AlAs (F-43m) at 6.25% Cd occupancy of the Al site (1.4×10²¹ Cd atoms per cm³), periodic array of neutral dopants, at the undoped r2SCAN lattice, no spin-orbit coupling
functional: HSE06 on r2SCAN geometries
remark: this method missed its lab check
calculated E_g(doped) − E_g(undoped), taken between host-like band edges: -0.115 eV

F-43m 3C-SiC with 1.56% Mg occupancy of the C site (7.6×10²⁰ cm⁻³), periodic array of neutral dopants, at the undoped r2SCAN lattice, site symmetry 3m, no spin-orbit coupling
functional: TASK on r2SCAN geometries
remark: not checked against measurements; another form is close in energy, and other methods may prefer it; other states lie between the host-like edges
calculated E_g(doped) − E_g(undoped), taken between host-like band edges: 0.079 eV

germanium-doped BAs (F-43m) with a dopant concentration of 5.7×10²⁰ atoms/cm³ (1.56% of the arsenic replaced), periodic array of neutral dopants, at the undoped r2SCAN lattice, no spin-orbit coupling
functional: TASK on r2SCAN geometries
remark: the same calculation in HSE06 missed its lab check
calculated E_g(doped) − E_g(undoped), taken between host-like band edges: -0.056 eV

CdTe (F-43m) with Li on 3.12% of the Cd sites (4.5×10²⁰ cm⁻³), periodic array of neutral dopants, at the undoped r2SCAN+rVV10 lattice, no spin-orbit coupling
functional: LAK on r2SCAN geometries
remark: the same calculation in HSE06 missed its lab check
calculated E_g(doped) − E_g(undoped), taken between host-like band edges: 0.057 eV

F-doped Zn2SnO4 (P4122), 3.12% F_O, 1.5×10²¹ cm⁻³, periodic array of neutral dopants, site beside 3 Zn and 1 Sn, at the undoped r2SCAN lattice, site symmetry 1, no spin-orbit coupling
functional: HSE06 on r2SCAN geometries
remark: this method missed its lab check; another form is close in energy, and other methods may prefer it
calculated E_g(doped) − E_g(undoped), taken between host-like band edges: -0.218 eV

InGaZnO4:Ti (R3m) at a doping concentration of 4.9×10²⁰ cm⁻³ (4% of Zn replaced), crystal with Ga and Zn in separate layers, periodic array of neutral dopants, at the undoped r2SCAN lattice, no spin-orbit coupling
functional: TASK on r2SCAN geometries
remark: the same calculation in HSE06 missed its lab check
calculated E_g(doped) − E_g(undoped), taken between host-like band edges: -0.020 eV

aluminum-doped GaAs (F-43m) with a dopant concentration of 3.4×10²⁰ atoms/cm³ (1.56% of the gallium replaced), periodic array of neutral dopants, at the undoped r2SCAN lattice, no spin-orbit coupling
functional: TASK on r2SCAN geometries
remark: the same calculation in HSE06 missed its lab check
calculated E_g(doped) − E_g(undoped), taken between host-like band edges: 0.025 eV

cubic BN (F-43m) containing 5.3×10²¹ cm⁻³ substitutional Mg on B sites (6.25% site fraction), periodic array of neutral dopants, at the undoped r2SCAN lattice, no spin-orbit coupling
functional: LAK on r2SCAN geometries
remark: the same calculation in HSE06 missed its lab check
calculated E_g(doped) − E_g(undoped), taken between host-like band edges: -0.308 eV